First-principles data

We ran r²SCAN with spin-orbit coupling on tetragonal Ag2 Cd1 Si1 Te4 (#121) and found that its coefficient of the k-linear term in the conduction-band-edge spin splitting calculated with r2SCAN is 0.08 eV Å, its Rashba contribution to the spin texture at the conduction band edge (r2SCAN) is 0.00 %, its proportion of conduction band edge spin polarization along one axis, r2SCAN meta-GGA is 50 %, its overall uniaxial spin fraction at the conduction band minimum in r²SCAN is 50 % and its valley splitting Δ$_{v}$ of the valence band edge at the r²SCAN level is 0.000 meV.